DFT results

## ordered Mg₀.₅Zn₀.₅PbP₂O₈ in C2/m
SevenNet-0 (machine-learned potential) results
B_0: 59 GPa

## trigonal K₂GeF₆, +1.2% biaxial strain in the (0001) plane
MACE-MPA-0 (machine-learned potential) results
energy relative to the unstrained structure: 0.730 meV atom⁻¹
average of the two in-plane principal stresses (tension taken as positive): 0.628 GPa

## LiTaS₃ in Pnma
r2SCAN results
average volume per atom: 19.0 Å3/atom

## Tl₂SnSeTe in P2₁/m
HSE06 results
calculated minimum direct band gap: 0.942 eV
50th-percentile optical transition energy: 2.949 eV

## Ba₂VO₃H in Immm, at 12 GPa
Hartree-Fock results
largest local magnetic moment (spin contribution): 1.917 μB

## Mg₃Al₂O₆ in R3m
r2SCAN+rVV10 results
average volume per atom: 10.4 Å3/atom

## C₃H₉ClSi in P2₁/m, +2% biaxial strain in the (100) plane
HSE06+D3 results
remark: doubtful
hole effective mass m_h* harmonically averaged over directions: 2.375 m0

## Ba₄NiBiO₈ in Cmmm
r2SCAN results
length of lattice vector a: 5.818 angstrom
b lattice parameter: 13.29 angstrom
lattice parameter c: 5.800 angstrom
density: 6.998 g/cm³
mean NN distance: 2.205 angstrom
minimum distance from O to its nearest neighbors: 1.962 angstrom